When the initial uptake of tetrakis(tert-butoxo)hafnium after the inhibitor bis(dimethylamino)dimethylsilane (100 Pa; a layer with a one-molecule gap in each cell wherever it stays) on clean copper (111) versus OH-terminated amorphous SiO<sub>2</sub> (4.1 OH/nm²) (at 10 Pa precursor) is calculated with transition-state theory on optB88-vdW//r²SCAN+rVV10 (no better than guessing on published processes) (remark: r2SCAN+rVV10 missed its lab check on sticking probabilities; first steps on ideal surfaces, not a film's selectivity; one patch of a glass that a learned potential made; the slab has a lower form; this approach missed its lab check on selectivity; uptake on SiO2 may be too high), the orders of magnitude by which uptake on Cu(111) is faster than on SiO<sub>2</sub> at 150 °C is -0.5.